DFT results

We ran DFT-PBEsol on monoclinic Be2Zn4S3Se3 (Cm) and found that its unit-cell edge length a is 16.43 angstrom, its cell parameter along the b axis is 3.765 angstrom, its cell parameter along the c axis is 7.542 angstrom, its ρ_calc is 4.480 g/cm3, its avg. NN distance r_NN is 2.238 angstrom and its ∠(a, c) of the conventional cell is 103.3 deg. When F substituting for O (F_O) in monoclinic Ge2N2O (Cm) (1 in 6) is calculated with DFT-PBEsol, the unit-cell edge length a is 5.846 angstrom, the cell parameter along the b axis is 9.506 angstrom, the cell parameter along the c axis is 5.177 angstrom, the average of the 2 shortest interatomic distances from the doping site is 1.957 angstrom and the lattice volume change on a per-atom basis is 2.994 %. We ran LAK on Au substituting for Ag in Li2AgSn (F-43m) (1 in 8) (remark: doubtful: it includes the strain energy of another functional's geometry) and found that its substitution energy E_sub is -0.71 eV. When a neutral Zr-on-Hf antisite (Zr_Hf) in trigonal HfZr2S6 (P-3m1) (36-atom cell) is calculated with HSE06@PBE, the calculated largest E_g near the Fermi energy is 1.844 eV and the calculated gap between the highest occupied and lowest unoccupied levels is 1.844 eV.